Within rev-vdW-DF2, the reaction SiBr2I* → SiBr2* + I* on Mo/Si-terminated tetragonal MoSi2(110) (remark: not checked against measurements) is found to have a reaction energy with each species adsorbed separately of -0.31 eV.

The etch step H(g) → H (on its neighbour Si), with the surface's Ge-Si parted (the first reaction of H• near the Ge-Si back bond of (*Si)2(*SiF)GeF) on 2×1-reconstructed Si0.5Ge0.5(100) surface, one F per dimer atom (near the site: one Si atom starts bonded to Si at 2.35, Ge at 2.39, Ge at 2.40, Ge at 2.40 Å, 1.22 nm² cell) was studied in HSE06-D3(BJ)//r2SCAN+rVV10 with a ωB97M-V cluster correction (remark: not checked against measurements; one random arrangement of the alloy), where its reaction energy referenced to the separated reactants equals -1.17 eV.

*CHC(O)CCHO → *CHCC(CH)O + *O over Ir(100) was studied in rev-vdW-DF2 (remark: not checked against measurements), where its reaction energy with each species adsorbed separately equals 0.17 eV.

Within RPBE//rev-vdW-DF2, the dissociation of adsorbed HCOOH into adsorbed CHOH and O on I-precovered Mo(110) (5.3 I atoms per nm²) (slab area 1.12 × 10⁻¹⁴ cm² per cell) (remark: not checked against measurements) is found to have a reaction energy with each species adsorbed separately of -0.98 eV.

Within r2SCAN+rVV10, the etch step *TaOCl + *Cl → TaOCl2(g) (the Ta is an adatom, and takes Cl from the terrace) on Ta(110) with 4.9 Cl per nm² on its terrace (1.23 nm² cell) (remark: not checked against measurements) is found to have an energy of reaction to the adsorbed products, desorption energy not included of 0.44 eV.

Within RPBE//r2SCAN+rVV10, the reaction AlMe2* → AlMe* + Me* (further dissociation; following AlMe3 → AlMe2* + Me*; the grafted Al is bonded to two Ge of the surface) on bare Ge(100), with buckled dimers (p(2×2)) (1.28 nm² cell) (remark: not checked against measurements) is found to have an energy change of the reaction of -0.03 eV and a reaction energy into the product at the optimal site identified of -0.30 eV.

Within r2SCAN on r2SCAN+rVV10 geometries, the reaction Zn-O + H2O → Zn-OH + H-O of one molecule with one Zn-O bond in ZnSnO3 in the amorphous state (for cleavage of an individual 2 Å Zn–O bond chosen for a low-lying transition state, target Zn bearing 4 O, departing O shared by 2 Zn and 1 Sn at 97° and 125° to that bond) (remark: the same calculation in r2SCAN+rVV10 missed its lab check on reaction energies; a learned potential made the glass; other bonds change too; the search is unsure in glasses with a metal; includes a lasting rearrangement of the glass) is found to have a reaction energy ΔE referenced to the isolated molecule and the bare glass, negative if favorable of 0.28 eV.

Within RPBE//rev-vdW-DF2, the reaction Rh(EtCp)(cod)* → Rh(cyclo[C(CHCH3)CHCHCHCH])(cod)* + H* on Rh(100) (cod: 1,5-cyclooctadiene) (remark: this method puts whole depositions too far uphill; an adsorbed state has a lower form, perhaps behind a barrier; an adsorbate's ring lies on the surface, and has nearly left its metal) is found to have a reaction energy with each species adsorbed separately of -0.50 eV.

Within rev-vdW-DF2, the reaction Zr(MeCp)2(CH3)* → Zr(MeCp)(CH3)* + (MeCp)* on Al-terminated D023-ZrAl3(110) (remark: this method puts whole depositions too far uphill) is found to have a reaction energy with each species adsorbed separately of -0.37 eV.

the surface reaction CF2C(O)CC(CF3)O* → CF3C(O)CC(CF)O* + F* over θ-CuAl2(101) (Al/Cu termination) was studied in r2SCAN+rVV10//rev-vdW-DF2 (remark: not checked against measurements), where its reaction energy with each species adsorbed separately equals -1.42 eV.

Within rev-vdW-DF2, the reaction Al(CH3)* → Al* + CH3* on Al/Co-terminated CoAl(110) precovered with 7.7 Al(CH3) per nm² (0.91 nm² cell) (remark: this method puts whole depositions too far uphill) is found to have a reaction energy with each species adsorbed separately of 1.93 eV.

The reaction W-O + HF → W-F + H-O of one molecule with one W-O bond in WO3 in the amorphous state (averaged over 3 representative bonds) was studied in r2SCAN+rVV10 (remark: this method missed its lab check on reaction energies; a learned potential made the glass; its cells are open ones, with large voids; the search is unsure in glasses with a metal; at some sites the attacked bond doesn't fully break), where its reaction energy ΔE referenced to the isolated molecule and the bare glass, negative if favorable equals -0.13 eV.

Within optB88-vdW//rev-vdW-DF2, the TiSi2(131) surface step CH3O(ad) → CH3(ad) + O(ad) (Strukturbericht C54, Si/Ti-terminated, cell edges a < b < c) (remark: not checked against measurements) is found to have a reaction energy with each species adsorbed separately of -1.13 eV.

Within optB88-vdW//rev-vdW-DF2, the elementary step CH3F* → CH3* + F* at the Co/Si-terminated (110) surface of CoSi2 (remark: not checked against measurements) is found to have a reaction energy with each species adsorbed separately of -1.89 eV.

Ta(CH3)* → Ta(CH2)* + H* on the N-terminated ε-TaN(10-11) surface was studied in optB88-vdW//rev-vdW-DF2 (remark: this method puts whole depositions too far uphill), where its reaction energy with each species adsorbed separately equals -0.54 eV.

Within r2SCAN+rVV10, the etch step *AsH2 + *AsH → *As + AsH3(g) (AsH3 forming from AsH2 and a neighbouring AsH; once the site has reacted with 3 HBr) on bare InAs(110) (1.57 nm² cell) (remark: not checked against measurements; the initial surface may have a lower form) is found to have a ΔEr for forming the separated products of 0.71 eV and an energy of reaction to the adsorbed products, desorption energy not included of 0.82 eV.

CH3OH* → CH3O* + H* on Ru(0001) with 1.9 chd per nm² (1.59 nm² cell, chd: 1,3-cyclohexadiene) was studied in r2SCAN+rVV10//rev-vdW-DF2 (remark: not checked against measurements), where its reaction energy with each species adsorbed separately equals -0.77 eV.

the reaction CH3* → CH2* + H* on Si-terminated NbSi2(10-12) precovered with 7.8 CH3 per nm² (slab area 1.53 × 10⁻¹⁴ cm² per cell) was studied in RPBE//rev-vdW-DF2 (remark: not checked against measurements; the surface itself rearranges; the layer rearranges into a higher form than its reference, and a lower one may exist; an adsorbed state may be short-lived; may include a further rebuilding of the surface), where its reaction energy with each species adsorbed separately equals -0.04 eV.

The reaction O-SiH2(NHtBu)* + OH → O-SiH2(OH)* + NHtBu (ligand's substitution by a radical; following O-H* + SiH2(NHtBu)2 → O-SiH2(NHtBu)* + tBuNH2; the grafted Si is bonded to one O of the surface) on α-cristobalite SiO2(101) surface with a single-silanol density of 4.9 nm⁻² (slab model with a 1.63 nm² lateral cell) was studied in ωB97M-V//r2SCAN+rVV10 (remark: not checked against measurements), where its energy of the separated products relative to the separated reactants equals -0.65 eV, its reaction energy from separated reactants to separated products, best site found equals -1.04 eV, its ΔE_rxn from the separated reactants to the adsorbed products, prior to desorption equals -1.51 eV and its desorption energy of the gaseous product equals 0.87 eV.

The etch step (*Si)2SiI2 → the surface without it + SiI2(g) (SiI2 leaving; once the site has reacted with 1 HI) on hydrogen-terminated silicon (111) with one Si-H bond per top-layer atom (simulation box with 1.15 nm² in-plane area) was studied in r2SCAN+rVV10 (remark: not checked against measurements; the product is barely a minimum), where its E(adsorbed products) − E(reactants), before desorption equals 2.39 eV.

Within RPBE//rev-vdW-DF2, the reaction Ni(tmeda)* → Ni(CH3N(CH2)CH2CH2N(CH3)CH3)* + H* on Al-terminated Ni2Al3(10-11) (tmeda: tetramethylethylenediamine) (remark: this method puts whole depositions too far uphill) is found to have a reaction energy with each species adsorbed separately of -0.22 eV.

Within RPBE//rev-vdW-DF2, the reaction Mo((CH3)3CN)2(N(CH3)2)2* → Mo((CH3)3CN)(N(CH3)2)2* + (CH3)3CN* on Si-terminated Mo5Si3(110) (remark: this method puts whole depositions too far uphill) is found to have a reaction energy with each species adsorbed separately of -0.39 eV.

Within optB88-vdW//rev-vdW-DF2, the surface reaction Al(CH3)2F_ads → Al(CH3)F_ads + CH3_ads over Pt(111) (remark: this method puts whole depositions too far uphill; a bond is so stretched that an adsorbate may be little more than its pieces) is found to have a reaction energy with each species adsorbed separately of -0.50 eV.

The reaction Si-H + NH3 → Si-NH2 + H2 of one molecule with one Si-H bond in hydrogenated amorphous silicon (a-Si:H) containing 10% hydrogen (H12Si108 supercell) (averaged over 3 representative bonds) was studied in PBE0-D3(BJ) on r2SCAN+rVV10 geometries (remark: the same calculation in r2SCAN+rVV10 missed its lab check on reaction energies; a learned potential made the glass; some cells of the glass have a lower form), where its reaction energy ΔE (from the isolated molecule and bare glass, byproduct released as gas, negative if favorable) equals -0.09 eV.